Computed values

crystal & space group & case & theory & μ(Ni) [μ_B] \\
\hline
Rh & Fm-3m & solute Ni on the (111) surface, unreconstructed, with the B step (close-packed, with a triangular microfacet), on the vicinal (332) surface with terraces 12.3 Å wide, one Ni per 8.0 Å of step, with Ni attached to the step as an adatom & LDA on rescaled PBEsol geometries & 0.0 \\